Pt2Cu2Mn in R-3m, No. 166 by r²SCAN (remark: not the ground state) -> volumetric mass density 13.72 g/cm^3, nearest-neighbor distance averaged over all atoms 2.604 Å, unit cell dimension a 2.726 Å, lattice parameter c 32.27 Å, average Mn-site bond length (12 nearest neighbors) 2.652 Å
Ag3LaAs2 in P-3m1 by r²SCAN -> volumetric mass density 8.065 g/cm^3, nearest-neighbor distance averaged over all atoms 2.785 Å, unit cell dimension a 4.477 Å, lattice parameter c 7.263 Å, average distance from the Ag site to its first coordination shell 2.915 Å
HfTaCN in P3m1 by r²SCAN -> volumetric mass density 13.45 g/cm^3, nearest-neighbor distance averaged over all atoms 2.245 Å, unit cell dimension a 3.106 Å, lattice parameter c 11.39 Å, average Ta-site bond length (6 nearest neighbors) 2.259 Å
ScRh4In3 in R-3m by r²SCAN -> volumetric mass density 10.14 g/cm^3, nearest-neighbor distance averaged over all atoms 2.752 Å, unit cell dimension a 4.534 Å, lattice parameter c 22.10 Å, average distance from the In site to its first coordination shell 2.913 Å
CuGa2SiO6 in P-6m2, No. 187 by r2SCAN+D3(BJ) -> volumetric mass density 5.227 g/cm^3, nearest-neighbor distance averaged over all atoms 1.798 Å, unit cell dimension a 3.088 Å, lattice parameter c 12.59 Å, average Cu-site bond length (3 nearest neighbors) 1.783 Å
AlMo5W3 in Imm2, No. 44 by r²SCAN -> volumetric mass density 12.48 g/cm^3, nearest-neighbor distance averaged over all atoms 2.697 Å, unit cell dimension a 3.145 Å, length of lattice vector b 9.467 Å, lattice parameter c 9.460 Å, average Al-site bond length (8 nearest neighbors) 2.758 Å
Sc2AlInS6 in Cm, No. 8 by rev-vdW-DF2 -> volumetric mass density 3.331 g/cm^3, nearest-neighbor distance averaged over all atoms 2.462 Å, length of lattice vector b 3.629 Å, lattice parameter c 6.518 Å, average distance from the S site to its first coordination shell 2.588 Å
Zr2VS4Se2 in P3m1 by rev-vdW-DF2 -> volumetric mass density 4.338 g/cm^3, nearest-neighbor distance averaged over all atoms 2.558 Å, unit cell dimension a 3.487 Å, lattice parameter c 18.89 Å, average Zr-site bond length (6 nearest neighbors) 2.567 Å
Ti2HfC in P6_3/mmc, No. 194 by GGA-PBEsol -> volumetric mass density 7.975 g/cm^3, nearest-neighbor distance averaged over all atoms 2.337 Å, unit cell dimension a 3.034 Å, lattice parameter c 14.95 Å, average Hf-site bond length (12 nearest neighbors) 3.073 Å
Cr2In2C in P6_3/mmc, No. 194 by GGA-PBEsol -> volumetric mass density 7.981 g/cm^3, nearest-neighbor distance averaged over all atoms 2.314 Å, unit cell dimension a 3.014 Å, lattice parameter c 18.28 Å, average Cr-site bond length (3 nearest neighbors) 1.987 Å
ThBi in Imma, No. 74 by GGA-PBEsol -> volumetric mass density 12.44 g/cm^3, nearest-neighbor distance averaged over all atoms 3.308 Å, unit cell dimension a 6.872 Å, length of lattice vector b 10.36 Å, lattice parameter c 6.616 Å
SrPb3Po4 in Pm-3m, No. 221 by HSE -> volumetric mass density 8.550 g/cm^3, nearest-neighbor distance averaged over all atoms 3.348 Å, unit cell dimension a 6.695 Å, average Pb-site bond length (6 nearest neighbors) 3.348 Å
GaSc2N3 in Cmcm, No. 63, ordering with Cmcm symmetry, 22% of pairs unlike by r²SCAN -> volumetric mass density 4.424 g/cm^3, nearest-neighbor distance averaged over all atoms 2.053 Å, unit cell dimension a 3.541 Å, length of lattice vector b 19.00 Å, lattice parameter c 4.499 Å
Sn3ZrS3Se5 in Cm, No. 8 by r2SCAN+D3(BJ) -> volumetric mass density 5.190 g/cm^3, nearest-neighbor distance averaged over all atoms 2.624 Å, unit cell dimension a 25.16 Å, length of lattice vector b 3.752 Å, lattice parameter c 6.552 Å, β angle of the conventional unit cell 103.9 °
Ta in Fm-3m by r²SCAN -> volumetric mass density 16.08 g/cm^3, nearest-neighbor distance averaged over all atoms 2.978 Å, unit cell dimension a 4.212 Å, minimum pair distance r_min around Ta sites 2.978 Å; vs observed: Ta (cubic, Im-3m): density 16.6 g/cm³
WCo5 in P-62m, No. 189 by GGA-PBEsol -> volumetric mass density 12.16 g/cm^3, nearest-neighbor distance averaged over all atoms 2.453 Å, unit cell dimension a 4.351 Å, lattice parameter c 3.984 Å, average Co-site bond length (12 nearest neighbors) 2.485 Å
kesterite-type copper zinc silicon sulfide by HSE -> volumetric mass density 3.950 g/cm^3, nearest-neighbor distance averaged over all atoms 2.215 Å, unit cell dimension a 5.315 Å, lattice parameter c 10.38 Å, average Si-site bond length (4 nearest neighbors) 2.143 Å; vs observed: Cu2ZnSiS4 (α, orthorhombic): density 3.94 g/cm³ (experimental density)
Ba2Sr2SiGeS8 in Pm by HSE -> volumetric mass density 3.617 g/cm^3, nearest-neighbor distance averaged over all atoms 2.423 Å, unit cell dimension a 6.739 Å, length of lattice vector b 6.760 Å, lattice parameter c 8.564 Å, β angle of the conventional unit cell 108.3 °
ZnPb3S4 in R-3m, No. 166 by r²SCAN -> volumetric mass density 7.118 g/cm^3, nearest-neighbor distance averaged over all atoms 2.841 Å, unit cell dimension a 4.042 Å, lattice parameter c 40.33 Å, average Zn-site bond length (6 nearest neighbors) 2.666 Å
CaZnSb2 in I4/mmm, No. 139 by GGA-PBEsol -> volumetric mass density 5.897 g/cm^3, nearest-neighbor distance averaged over all atoms 2.942 Å, unit cell dimension a 4.284 Å, lattice parameter c 21.41 Å, average Zn-site bond length (8 nearest neighbors) 2.891 Å
Ru2SiGe in Fm-3m, No. 225 by r²SCAN -> volumetric mass density 9.651 g/cm^3, nearest-neighbor distance averaged over all atoms 2.567 Å
MoFe3Te4 in P-43m, No. 215 by GGA-PBEsol -> volumetric mass density 6.855 g/cm^3, nearest-neighbor distance averaged over all atoms 2.551 Å, unit cell dimension a 5.723 Å, average Fe-site bond length (4 nearest neighbors) 2.538 Å
BaAg2VTeS2Se in P1 by GGA-PBEsol -> volumetric mass density 5.514 g/cm^3, nearest-neighbor distance averaged over all atoms 2.475 Å, unit cell dimension a 6.329 Å, length of lattice vector b 6.342 Å, lattice parameter c 6.527 Å, average V-site bond length (4 nearest neighbors) 2.334 Å
Au2PbSb in P4/mmm, No. 123 by r²SCAN -> volumetric mass density 12.33 g/cm^3, nearest-neighbor distance averaged over all atoms 2.894 Å, unit cell dimension a 4.102 Å, lattice parameter c 5.788 Å, average Pb-site bond length (6 nearest neighbors) 2.898 Å
BaBi in P-6m2, No. 187 by r²SCAN -> volumetric mass density 6.243 g/cm^3, nearest-neighbor distance averaged over all atoms 3.400 Å, unit cell dimension a 5.530 Å, lattice parameter c 6.955 Å, average distance from the Bi site to its first coordination shell 3.162 Å
GaBN2 in R3m, No. 160 by r²SCAN -> volumetric mass density 5.219 g/cm^3, nearest-neighbor distance averaged over all atoms 1.670 Å, unit cell dimension a 2.893 Å, lattice parameter c 28.59 Å, average distance from the N site to its first coordination shell 1.764 Å
AgIn2AsS4 in Pmn2_1, No. 31 by r²SCAN -> volumetric mass density 4.600 g/cm^3, nearest-neighbor distance averaged over all atoms 2.401 Å, unit cell dimension a 8.460 Å, length of lattice vector b 8.535 Å, lattice parameter c 5.406 Å, average In-site bond length (4 nearest neighbors) 2.612 Å
CaZn2As2 in P4/nmm, No. 129 by r²SCAN -> volumetric mass density 5.214 g/cm^3, nearest-neighbor distance averaged over all atoms 2.648 Å, unit cell dimension a 4.716 Å, lattice parameter c 9.185 Å, average distance from the Zn site to its first coordination shell 2.574 Å; vs observed: CaZn2As2 (CaAl2Si2 type, P-3m1): density 5.06 g/cm³ (X-ray density, X-ray diffraction)
Si5C3 in P-4m2, No. 115 by r²SCAN -> volumetric mass density 2.744 g/cm^3, nearest-neighbor distance averaged over all atoms 2.015 Å, unit cell dimension a 3.290 Å, lattice parameter c 9.866 Å, average distance from the Si site to its first coordination shell 2.169 Å
MnFeCo2Si2 in Pmc2_1, No. 26 by GGA-PBEsol -> volumetric mass density 7.057 g/cm^3, nearest-neighbor distance averaged over all atoms 2.284 Å, unit cell dimension a 3.576 Å, length of lattice vector b 6.748 Å, lattice parameter c 5.555 Å, average Si-site bond length (9 nearest neighbors) 2.358 Å
RbInI4O12 in C2, No. 5 by HSE -> volumetric mass density 4.570 g/cm^3, nearest-neighbor distance averaged over all atoms 1.869 Å, unit cell dimension a 13.37 Å, length of lattice vector b 5.604 Å, lattice parameter c 9.338 Å, β angle of the conventional unit cell 110.8 °
Fe13Ge3 in Pm-3m, No. 221, under uniaxial strain of -1.5% in the [110] direction by r²SCAN -> volumetric mass density 8.159 g/cm^3, nearest-neighbor distance averaged over all atoms 2.477 Å, shortest bond length from Fe to its first coordination sphere 2.456 Å, longest Fe–X distance (X = first-shell neighbor) 2.544 Å, mean strain normal to the load axis 0.725 %